In the lab, KF (Fm-3m) shows a formation enthalpy of -562.6 kJ/mol (298 K). Within GGA-PBE, potassium fluoride (Fm-3m) is found to have an E_f of -2.7 eV per atom. Within HSE, SrMg2Si2 (I4/mmm) is found to have a calculated band gap Eg of 0.0 eV. Within r²SCAN, As4CaOs4Sr (P4/mmm) (no spin) is found to have a rigidity modulus of 48 GPa and a Young modulus of 124 GPa. NbP (I41md) was studied in r²SCAN, where its E_f equals -1.1 eV per atom. Within r²SCAN, OsSiU2 (I4/mmm) is found to have a calculated band gap Eg of 0.0 eV. Within the filling of voids (a learned potential's choice of filling), CaF6V (Fm-3m) (element: K) is found to have a number of K atoms inserted per formula unit of 1. Within r²SCAN, hexagonal AgCl6CrCs2 is found to have a total magnetic moment per atom of 0.0 μB per atom. Within HSE, BeNaP (P2_13) is found to have a calculated band gap Eg of 2.1 eV.